First-principles data

With r²SCAN shifted to the HSE06 gap, we obtain for BaZnBe2O4 (P-62c, No. 190) a refractive index at long wavelengths of 1.82, an electronic permittivity of 3.30, a refractive index at 589 nm of 1.84, a birefringence at long wavelengths of 0.027, a birefringence at 589 nm of 0.033 and a Abbe number of 40.
With r2SCAN, we obtain for Ti3MoB4 (Pm, No. 6) a formation energy of -0.88 eV per atom.